First-principles data

1. RuAl (ruthenium aluminide) [Pm-3m, #221], [011]-oriented step edge on the aluminum-terminated (100) face, unreconstructed, one layer high, from the vicinal (2 -1 1) surface with terraces 4.2 Å wide, second lowest-energy edge termination in PBEsol at midway chemical potentials, whose least coordinated atom is Al with 4 neighbours, with 1 more Al atom per period than the crystal and its terraces would have, for the Al atom with 8 neighbours within 3.09 Å: DFT-PBEsol outward displacement from the bulk position normal to the vicinal surface -0.15 angstrom, average relative bond-length change Δd/d_bulk -2.7 %
2. NiAl (nickel monoaluminide) [Pm-3m, #221], [1-11]-oriented step edge on the (110) face, unreconstructed, one layer high, from the vicinal (5 4 -1) surface with terraces 10.5 Å wide, for the Al atom with 12 neighbours within 2.98 Å: DFT-PBEsol outward displacement from the bulk position normal to the vicinal surface 0.18 angstrom, average relative bond-length change Δd/d_bulk 1.3 %
3. MoSi2 (molybdenum disilicide), [1-10]-oriented step edge on the (110) face, C11b structure, unreconstructed, one layer high, from the vicinal (1 1 -1) surface with terraces 7.8 Å wide, third lowest-energy edge termination in PBEsol at midway chemical potentials, whose least coordinated atom is Mo with 5 neighbours, with 1 fewer Si atom per period than the crystal and its terraces would have, mean over the Si atoms with 8 neighbours within 3.13 Å: DFT-PBEsol outward displacement from the bulk position normal to the vicinal surface -0.04 angstrom, average relative bond-length change Δd/d_bulk -0.4 %
4. Cu (copper) [Fm-3m, #225], open step edge parallel to [11-2] between (111) terraces, unreconstructed, one layer high, from the vicinal (132) surface with terraces 5.0 Å wide, for the Cu atom with 9 neighbours within 3.03 Å: DFT-PBEsol outward displacement from the bulk position normal to the vicinal surface -0.01 angstrom, average relative bond-length change Δd/d_bulk -0.7 %, occupied d-band center relative to the Fermi level -2.58 eV
5. Ru (ruthenium metal) [P63/mmc, #194], [-12-10]-oriented step edge on the (10-10) face, unreconstructed, terrace ending in a close pair of planes, one layer high, from the vicinal (40-41) surface with terraces 16.9 Å wide, second lowest-energy edge termination in PBEsol, whose least coordinated atom is Ru with 6 neighbours, for the Ru atom with 11 neighbours within 3.15 Å: DFT-PBEsol outward displacement from the bulk position normal to the vicinal surface -0.01 angstrom, average relative bond-length change Δd/d_bulk -1.4 %, occupied d-band center relative to the Fermi level -3.40 eV
6. CoSi2 (cobalt disilicide), close-packed A-step edge (square microfacet) on the (111) face, fluorite structure, unreconstructed, terrace ending in a whole Si-Co-Si layer, one layer high, from the vicinal (223) surface with terraces 15.2 Å wide, lowest-energy edge termination in PBEsol at midway chemical potentials, whose least coordinated atom is Si with 5 neighbours, with 1 more Si atom per period than the crystal and its terraces would have, mean over the Co atoms with 7 neighbours within 2.76 Å: DFT-PBEsol outward displacement from the bulk position normal to the vicinal surface 0.01 angstrom, average relative bond-length change Δd/d_bulk -0.8 %, occupied d-band center relative to the Fermi level -2.21 eV
7. Mo (molybdenum) [Im-3m, #229], [010]-oriented step edge on the (100) face, unreconstructed, one layer high, from the vicinal (701) surface with terraces 10.9 Å wide, for the Mo atom with 8 neighbours within 3.25 Å: DFT-PBEsol outward displacement from the bulk position normal to the vicinal surface -0.21 angstrom, average relative bond-length change Δd/d_bulk -3.4 %, occupied d-band center relative to the Fermi level -2.09 eV